crystal	symmetry	case	method	remark	result	observed
TiHfSiGe	Pm, No. 6	-	MACE-MPA-0 (machine-learned potential)	-	heat of formation -0.67 eV atom⁻¹	-
PbZrPBr	-	two-dimensional structure	DFT-HSE06	-	calculated bandgap 0.00 eV	-
AlLaO3	Imma, No. 74	+2.25% shear, axes [100] and [010]	HSE06@PBE	-	calculated bandgap 5.89 eV	unstrained AlLaO3 (amorphous): band gap 5.6 eV
WMoP3Bi	Cm, No. 8	-	PET-MAD-S 1.6 (machine-learned potential)	without LO-TO splitting	highest-frequency Γ mode without LO–TO splitting 430 1/cm	-
cubic AlP	-	uniaxial [001] strain of +0.75%	BLYP+D3(BJ)	-	average volume per atom 20.5 Å3/atom	-
TiHfPbSrO6	Pmmm, No. 47	under biaxial strain of +3% in the (001) plane	DFT-PBEsol	-	average volume per atom 13.4 Å3/atom	-
Ge2SiC	P-4m2, No. 115	under biaxial strain of -2% in the (100) plane	GFN1-xTB (tight binding)	-	calculated bandgap 0.00 eV	-
Zr2TiS3Se3	P3m1, No. 156	-	rev-vdW-DF2	-	average volume per atom 22.6 Å3/atom	-
ZrPtS4	-	two-dimensional structure, cell parameters taken from HfZrS4	DFT-PBEsol	-	electron affinity (EA) 5.01 eV	-
CuCsO2	Cmcm, No. 63	under biaxial strain of +1.5% in the (001) plane	TPSS	-	calculated direct band gap 1.388 eV	-
CoCl2	P-3m1, No. 164	-	DFT (LDA)	-	magnetic moment per atom 1.00 Bohr magnetons per atom	-
AlGaAs2	Cm, No. 8	uniaxial [100] strain of +1.5%	DFT-PBEsol	-	calculated bandgap 0.95 eV	-
Pd3P2S8	P-3m1, No. 164	-	rev-vdW-DF2	-	CBM effective mass 1.04 mₑ	-
Pd2RhIr	C2/m, No. 12	-3% uniaxial deformation along [001], cell otherwise fixed	MACE-MPA-0 (machine-learned potential)	-	energy difference ΔE with respect to the unstrained lattice 19.02 meV atom⁻¹; uniaxial normal stress (compression negative) -14.51 GPa	-
MnSb	P6_3/mmc, No. 194	wurtzite starting geometry	DFT-PBEsol	-	N(E) within ~0.4 eV of E_F 0.723 states/eV per atom; spin polarization near E_F -10.82 %; maximum local spin moment 3.618 μ_B; energy per atom referenced to the P63/mmc structure 373.6 meV atom⁻¹	ordered moment 3.3 μB (NiAs type, powder, for Mn, 293 K, magnetic form factor extrapolated to zero scattering vector, neutron diffraction)
Mo2S3Se	-	two-dimensional structure	PET-MAD-S 1.6 (machine-learned potential)	-	average in-plane Young's modulus of the sheet 117.8 N/m	-